| Formula | System | Theory | Remark | Result |
|---|---|---|---|---|
| SiO2 on Si(001) | Si dangling bond (backed by three O) with added Cl (charge 0; 2.9 Å into the amorphous SiO2 from the interface; nearest its centre are Si at 1.0 Å, Cl at 1.0 Å and O at 2.1 Å) in a stack | PBEsol on HSE06 geometries | atoms' shifts narrowly missed their lab check; one small model of the interface | initial-state Si 2p XPS shift produced by the defect at a single atomic site 1.0 Å from its center 0.95 eV; initial-state O 1s XPS shift produced by the defect at a single atomic site 2.1 Å from its center 0.26 eV; initial-state contribution to the defect-induced O 1s binding-energy shift ΔEB, averaged over 2 atoms at a distance of 2.2 Å from the defect center 0.28 eV; initial-state contribution to the defect-induced O 1s binding-energy shift ΔEB, averaged over 2 atoms at a distance of 3.5 Å from the defect center 0.03 eV; initial-state Si 2p XPS shift produced by the defect at a single atomic site 3.6 Å from its center 0.14 eV; initial-state contribution to the defect-induced O 1s binding-energy shift ΔEB, averaged over 2 atoms at a distance of 3.6 Å from the defect center 0.00 eV |
| SiO2 on the polar faces of 4H-SiC (model 4) | regular C-C bond with added H (charge 0; spin moment 1 μB; 1.0 Å into the 4H-SiC from the interface at the Si face (0001) of 4H-SiC; nearest its centre are C at 0.7 Å, C at 1.2 Å and H at 1.3 Å) in a stack | PBEsol on HSE06 geometries | atoms' shifts narrowly missed their lab check; one small model of the interface; the passivant doesn't stay bonded at the defect; the named bond stays whole, and another breaks | initial-state Si 2p XPS shift produced by the defect at a single atomic site 2.8 Å from its center -0.08 eV; initial-state C 1s XPS shift produced by the defect at a single atomic site 2.9 Å from its center 0.16 eV; defect-induced initial-state Si 2p binding-energy shift for one atom 3.1 Å from the defect center (lower-valued of 2 site types at that distance) -0.06 eV; defect-induced chemical shift of the silicon 2p binding energy (initial state, one atom, higher-valued of 2 environments at 3.1 Å from the defect centre) 0.07 eV; initial-state O 1s XPS shift produced by the defect at a single atomic site 3.1 Å from its center 0.04 eV; defect-induced initial-state Si 2p binding-energy shift for one atom 3.2 Å from the defect center (lower-valued of 2 site types at that distance) -0.27 eV |